Calculations on the V-Re compound VRe (space group #74) with SCAN (remark: doubtful: it includes the strain energy of another functional's geometry) yield a ΔHf of -0.47 eV per atom.